Y3Pd2Ga3Ge (P-62m); DFT (r2SCAN); unscreened plasma energy of free electrons 3.32 eV; least unscreened plasma energy over polarisations 2.85 eV; lowest plasmon 13.81 eV; plasmonic quality −ε1/ε2 at 633 nm 0.19; sunlight absorbed by an opaque piece 41 %; daylight through a 10 nm film 23 %
Li2CuAl2 (R-3m); DFT (r2SCAN); unscreened plasma energy of free electrons 6.51 eV; least unscreened plasma energy over polarisations 5.94 eV; lowest plasmon 14.47 eV; sunlight absorbed by an opaque piece 41 %; daylight through a 10 nm film 16 %; width of hyperbolic range 0.00 eV
SmCoAsO (P4/nmm); DFT (r2SCAN); unscreened plasma energy of free electrons 3.43 eV; least unscreened plasma energy over polarisations 0.55 eV; lowest plasmon 15.52 eV; interband onset 0.33 eV; sunlight absorbed by an opaque piece 61 %; daylight through a 10 nm film 45 %
CeOs2Si2 (I4/mmm); DFT (r2SCAN); unscreened plasma energy of free electrons 3.30 eV; least unscreened plasma energy over polarisations 2.91 eV; lowest plasmon 17.48 eV; sunlight absorbed by an opaque piece 48 %; daylight through a 10 nm film 32 %; width of hyperbolic range 0.00 eV
Ca2MgGa4Al3 (P-4m2); DFT (r2SCAN); unscreened plasma energy of free electrons 4.46 eV; least unscreened plasma energy over polarisations 2.15 eV; lowest plasmon 13.25 eV; sunlight absorbed by an opaque piece 40 %; daylight through a 10 nm film 13 %; width of hyperbolic range 0.24 eV
Bi5Cu4S10 (C2/m); DFT (r2SCAN); unscreened plasma energy of free electrons 1.35 eV; least unscreened plasma energy over polarisations 0.47 eV; lowest plasmon 18.77 eV; sunlight absorbed by an opaque piece 64 %; daylight through a 10 nm film 35 %; width of hyperbolic range 0.17 eV
CaMgPd (Pnma); DFT (r2SCAN); unscreened plasma energy of free electrons 4.57 eV; least unscreened plasma energy over polarisations 4.21 eV; lowest plasmon 7.30 eV; plasmonic quality −ε1/ε2 at 633 nm 1.2; sunlight absorbed by an opaque piece 30 %; daylight through a 10 nm film 40 %
NiCu5Zn (Cm); DFT (r2SCAN); unscreened plasma energy of free electrons 7.35 eV; least unscreened plasma energy over polarisations 7.26 eV; lowest plasmon 10.71 eV; plasmonic quality −ε1/ε2 at 633 nm 0.77; sunlight absorbed by an opaque piece 27 %; daylight through a 10 nm film 28 %
MgTiRuIr (F-43m); DFT (r2SCAN); unscreened plasma energy of free electrons 5.40 eV; lowest plasmon 9.99 eV; sunlight absorbed by an opaque piece 44 %; daylight through a 10 nm film 23 %; mean interband ε2 from 800 to 2500 nm 23
CaAu2Zn3 (P6/mmm); DFT (r2SCAN); unscreened plasma energy of free electrons 5.14 eV; least unscreened plasma energy over polarisations 4.24 eV; lowest plasmon 4.22 eV; width of clear window above plasmon 0.00 eV; plasmonic quality −ε1/ε2 at 633 nm 2.0; sunlight absorbed by an opaque piece 19 %
BaZnAlGe2 (I-4m2); DFT (r2SCAN); unscreened plasma energy of free electrons 4.04 eV; least unscreened plasma energy over polarisations 3.86 eV; lowest plasmon 12.55 eV; sunlight absorbed by an opaque piece 51 %; daylight through a 10 nm film 30 %; width of hyperbolic range 0.00 eV
Ca4ZnIn3 (P4/mmm); DFT (r2SCAN); unscreened plasma energy of free electrons 5.71 eV; least unscreened plasma energy over polarisations 4.94 eV; lowest plasmon 11.48 eV; plasmonic quality −ε1/ε2 at 633 nm 0.62; sunlight absorbed by an opaque piece 32 %; daylight through a 10 nm film 35 %
La6In5Ga (Cmmm); DFT (r2SCAN); unscreened plasma energy of free electrons 2.98 eV; least unscreened plasma energy over polarisations 2.89 eV; lowest plasmon 11.65 eV; plasmonic quality −ε1/ε2 at 633 nm 0.10; sunlight absorbed by an opaque piece 38 %; daylight through a 10 nm film 20 %
Sn3IrS8 (R-3m); r2SCAN+rVV10; unscreened plasma energy of free electrons 1.66 eV; least unscreened plasma energy over polarisations 1.22 eV; lowest plasmon 19.49 eV; sunlight absorbed by an opaque piece 74 %; daylight through a 10 nm film 70 %; width of hyperbolic range 0.29 eV
Hf2TiNi3 (Pmmn); DFT (r2SCAN); unscreened plasma energy of free electrons 3.57 eV; least unscreened plasma energy over polarisations 2.15 eV; lowest plasmon 16.02 eV; sunlight absorbed by an opaque piece 43 %; daylight through a 10 nm film 24 %; width of hyperbolic range 0.00 eV
MnNiIrGa (I-4m2); DFT (r2SCAN); unscreened plasma energy of free electrons 2.88 eV; least unscreened plasma energy over polarisations 2.53 eV; lowest plasmon 16.74 eV; sunlight absorbed by an opaque piece 40 %; daylight through a 10 nm film 14 %; width of hyperbolic range 0.00 eV
AuGe2Se2 (C2/m); r2SCAN+rVV10; unscreened plasma energy of free electrons 2.26 eV; least unscreened plasma energy over polarisations 1.10 eV; lowest plasmon 16.41 eV; sunlight absorbed by an opaque piece 59 %; daylight through a 10 nm film 30 %; width of hyperbolic range 0.19 eV
PdCuAg2 (F-43m); DFT (r2SCAN); unscreened plasma energy of free electrons 6.99 eV; plasmonic quality −ε1/ε2 at 633 nm 0.59; sunlight absorbed by an opaque piece 29 %; daylight through a 10 nm film 34 %; mean interband ε2 from 800 to 2500 nm 13
Mo2CrB2 (Immm); DFT (r2SCAN); unscreened plasma energy of free electrons 4.70 eV; least unscreened plasma energy over polarisations 4.27 eV; lowest plasmon 9.65 eV; sunlight absorbed by an opaque piece 39 %; daylight through a 10 nm film 20 %; width of hyperbolic range 0.00 eV
TmMgSn (I4/mmm); DFT (r2SCAN); unscreened plasma energy of free electrons 3.24 eV; least unscreened plasma energy over polarisations 2.25 eV; lowest plasmon 13.85 eV; sunlight absorbed by an opaque piece 50 %; daylight through a 10 nm film 26 %; width of hyperbolic range 0.00 eV
AgBi2PtO6 (R3); DFT (r2SCAN); unscreened plasma energy of free electrons 1.80 eV; least unscreened plasma energy over polarisations 1.65 eV; lowest plasmon 7.90 eV; interband onset 0.40 eV; sunlight absorbed by an opaque piece 75 %; daylight through a 10 nm film 64 %
Ni2HfGa (Fm-3m); DFT (r2SCAN); unscreened plasma energy of free electrons 4.38 eV; lowest plasmon 16.51 eV; sunlight absorbed by an opaque piece 47 %; daylight through a 10 nm film 30 %; mean interband ε2 from 800 to 2500 nm 28
Sc2AuZn3 (Pmm2); DFT (r2SCAN); unscreened plasma energy of free electrons 4.41 eV; least unscreened plasma energy over polarisations 3.33 eV; lowest plasmon 12.47 eV; plasmonic quality −ε1/ε2 at 633 nm 0.43; sunlight absorbed by an opaque piece 38 %; daylight through a 10 nm film 37 %
La5P4F (I4); r2SCAN+rVV10; unscreened plasma energy of free electrons 3.32 eV; least unscreened plasma energy over polarisations 3.10 eV; lowest plasmon 1.31 eV; width of clear window above plasmon 0.37 eV; sunlight absorbed by an opaque piece 64 %; daylight through a 10 nm film 56 %